Computed values

Crystal	Space group	Case	Functional	Remark	Result
ordered BaSe$_{0.25}$S$_{0.75}$	#65	Ba vacancy, crystallographic position 4j, x/a = 0, y/b = 0.25, z/c = 0.5	r2SCAN+rVV10 with HSE06 band edges	further charges may be stable	unpaired electron number in the q = +2 state 0.00; unpaired electron number in the q = -1 state 1; unpaired electron number in the q = -2 state 0.00
RhSF	P3m1	Ni on Rh's site	r2SCAN+rVV10 with HSE06 band edges	further charges may be stable	(+/0) level relative to the valence band maximum 0.77 eV; (+/0) level's depth below the conduction band minimum 1.28 eV; (0/-) level relative to the valence band maximum 1.24 eV; (0/-) level's depth below the conduction band minimum 0.81 eV
HfZrO4	P21	O vacancy, site 2a at 0.43 0.14 0.37	DD-RSH-CAM	further charges may be stable	ZPL position for hole capture by a center of charge +1 4.25 eV; reorganization energy for hole capture by the q = +1 defect 1.08 eV; average phonon energy ⟨ħω⟩ for hole trapping at a defect of charge +1 54 meV; Huang–Rhys factor S (lower bound, hole capture, q = +1) 20.2; classical NMP hole-capture barrier (initial charge state +1) 2.33 eV; free-to-bound emission peak (radiative hole capture, initial q = +1) 3.17 eV
monoclinic HfO$_{2}$	#14	interstitial H atom complexed with Y on the Hf site	r2SCAN	-	(0/2-) level relative to the valence band maximum 3.48 eV